First-principles data

According to HSE06, Os_Ge in rutile GeO2 [#136] (charge +1, spin 3/2, about D2h symmetry, nucleus: Ge with 6 O at 1.85 to 1.90 Å, 3.47 Å from the atom with the most spin, mean of 4 alike) (remark: the ground state is unsure) has a germanium-73 quadrupole coupling constant (QCC) of 15.6 MHz, a quadrupole asymmetry parameter of 0.38, a ∫(ρ↑ − ρ↓) dV over the atom's Voronoi cell of 0.003 electrons, a s-projected spin magnetization within the atom's PAW sphere of 0.001 electrons, a p contribution to the site's PAW-sphere spin magnetisation of 0.001 electrons and a d-projected spin magnetization within the atom's PAW sphere of 0.001 electrons.